At the DFT-PBEsol level, Cd5STeSe3 (Cm, monoclinic) shows a cell volume per atom of 22.8 Å3/atom. At the DFT-PBEsol level, IrRhZnAl (F-43m) shows a cell volume per atom of 13.3 Å3/atom. At the DFT-PBEsol level, Ga$_{2}$CoIr$_{2}$HfTi$_{2}$ (P-4m2, No. 115) shows a cell volume per atom of 14.6 Å3/atom. At the DFT (r2SCAN) level, PtHf$_{2}$Si$_{3}$ (Fmmm, No. 69) shows a cell volume per atom of 16.6 Å3/atom. According to PET-OMat-S (machine-learned potential), Cd$_{3}$Ag$_{2}$Au$_{4}$ (C2/m, No. 12) has a cell volume per atom of 19.3 Å3/atom. At the DFT-PBEsol level, PdMg$_{5}$ (P4/mmm, No. 123) shows a cell volume per atom of 20.1 Å3/atom. At the DFT-PBEsol level, K2MnI5Cl (I4mm) shows a cell volume per atom of 35.1 Å3/atom. According to SevenNet-0 (machine-learned potential), AuAgLa$_{6}$O$_{12}$ (C2/m, No. 12) has a cell volume per atom of 15.8 Å3/atom.